Calculated properties

rutile tin dioxide (No. 136), palladium-on-tin substitution, charge -1, spin 1/2, about C2h symmetry, nucleus: Pd with 6 O at 2.03 to 2.19 Å, part of the defect and with the most spin / PBEsol on HSE06 geometries (remark: transition-metal guests' couplings missed their lab check; the orbital term is left out, and may be large) / ¹⁰⁵Pd axial hyperfine constant b (with A∥ = a + 2b) -33.2 MHz
wurtzite aluminum nitride, palladium-on-aluminum substitution, charge +1, spin 1, about C3v symmetry, nucleus: Pd with 4 N at 2.00 to 2.05 Å, part of the defect and with the most spin / r2SCAN on HSE06 geometries (remark: transition-metal guests' couplings missed their lab check; the orbital term is left out, and may be large) / ¹⁰⁵Pd axial hyperfine constant b (with A∥ = a + 2b) 22.6 MHz